First-principles data

According to r²SCAN, Sc$_{6}$Si$_{10}$O$_{29}$ (C2) has a K$_{0}$ of 133 GPa. At the r²SCAN level, ScErSeS$_{2}$ (Pnma) shows a K$_{0}$ of 72 GPa. According to r2SCAN+rVV10, LiAlSiS4 (C2221) has a K$_{0}$ of 35 GPa. At the r²SCAN level, InZnHgAgSeS$_{3}$ (P222$_{1}$) shows a K$_{0}$ of 61 GPa. At the r2SCAN+rVV10 level, SnTi$_{5}$Hf$_{5}$CoYCa$_{3}$O$_{28}$ (P1) shows a K$_{0}$ of 186 GPa. According to r²SCAN, W$_{2}$GdO$_{6}$N (Pa$\bar{3}$) has a K$_{0}$ of 56 GPa. According to r2SCAN+rVV10, Ta4OsSb4 (I4/m) has a K$_{0}$ of 89 GPa. At the r²SCAN level, Ti$_{2}$Tl$_{2}$O$_{7}$ (C2/m) shows a K$_{0}$ of 119 GPa. At the r²SCAN level, YSbSe$_{3}$ (Pnma) shows a K$_{0}$ of 39 GPa. At the r²SCAN level, BeIr$_{2}$BaB (I4mm) shows a K$_{0}$ of 96 GPa. According to GGA-PBEsol, La$_{4}$Sb$_{3}$ (I4/mmm) has a K$_{0}$ of 55 GPa. At the r²SCAN level, Cu$_{3}$MnMg$_{2}$Sb$_{2}$As (Imm2) shows a K$_{0}$ of 81 GPa. According to r²SCAN, WBa$_{2}$NaO$_{4}$N (P4mm) has a K$_{0}$ of 90 GPa. According to r2SCAN+rVV10, HfZnCu$_{2}$Te$_{4}$ (P$\bar{4}$2m) has a K$_{0}$ of 34 GPa. At the r²SCAN level, Sc$_{2}$YbBa$_{2}$S$_{6}$ (C2/c) shows a K$_{0}$ of 52 GPa. According to GGA-PBEsol, Sc$_{3}$NaS$_{4}$ (R$\bar{3}$m) has a K$_{0}$ of 75 GPa.